Simulation summary

rev-vdW-DF2 predicts that Al(N(CH3)2)2(iPr-amd) adsorbed on Al/Cu-terminated θ-CuAl2(101) (iPr-amd: N,N'-diisopropylacetamidinate) has a shortest adsorbate-to-substrate Al–Cu bond distance of 2.73 Å, a shortest bond between an Al atom of the adsorbate and an Al atom of the surface of 2.97 Å, a shortest adsorbate-to-substrate N–Al bond distance of 1.99 Å, a d_Al–C of the adsorbed species of 2.42 Å, a longest C–C bond in the adsorbed species of 1.54 Å and a length of the longest Al-N bond within the adsorbed species of 2.06 Å. rev-vdW-DF2 gives Al(CH3CH(CH2)CH3)2(dmap) adsorbed on Al/Cu-terminated η2-CuAl(001) (axes b < c < a) (dmap: 1-dimethylamino-2-propoxide) a shortest adsorbate-to-substrate Al–Cu bond distance of 2.46 Å, a shortest bond between an Al atom of the adsorbate and an Al atom of the surface of 2.92 Å, a shortest adsorbate-to-substrate O–Al bond distance of 1.89 Å, a shortest adsorbate-to-substrate N–Al bond distance of 2.19 Å, a length of the longest Al-C bond within the adsorbed species of 2.05 Å and a longest C–C bond in the adsorbed species of 1.54 Å.